First-principles data

The reaction [C2H3O2]* + Hf(NMe2)4 → NMe2* + [C2H3O2]Hf(NMe2)3* (Hf(NMe2)4 = tetrakis(dimethylamido)hafnium) at a full inhibitor layer of acetic acid (bound by AcOH + OH* → C2H3O2* + H2O; 5.7 per nm²) on wz-CoO(0001) with 5.7 bridging OH nm⁻², as a model of the native oxide on cobalt (slab cell with a surface area of 1.40 nm²) was studied in rev-vdW-DF2//r2SCAN+rVV10 (remark: not checked against measurements; an unconfirmed saddle; this method nearly closes the oxide's gap), where its saddle-point energy relative to the isolated reactants equals 1.26 eV and its activation barrier relative to the adsorbed state equals 1.66 eV.